Calculated properties

compound, case, method, remark, result
hydrogen-terminated Si(110) surface, "reaction Ga(CH3)3(g) + H* → Ga(CH3)2* + CH4(g) (exchange with a surface group; the two bonds swap partners) at a surface Si atom, 1.25 nm² surface cell", r2SCAN+rVV10, not checked against measurements, pre-reaction adsorption energy (negative = energetically favorable) -0.42 eV; E_rxn (non-interacting reactants to non-interacting products) -0.86 eV; reaction energy from isolated reactants to adsorbed products (before desorption) -0.98 eV; energy cost of releasing the product molecule from the surface into the gas phase 0.12 eV
(101)-oriented alpha-cristobalite SiO2 with a silanol number of 4.9 OH/nm2 (all single silanols), "reaction O-SiH2I* + NH2 → O-SiHI* + NH3 (hydrogen abstraction by a radical; following O-H* + SiH2I2 → O-SiH2I* + HI; the grafted Si is bonded to one O of the surface), 1.63 nm² surface cell", HSE06-D3(BJ)//r2SCAN+rVV10 with a CCSD(T) cluster correction, not checked against measurements; no other adsorption site was searched, pre-reaction adsorption energy (negative = energetically favorable) -0.58 eV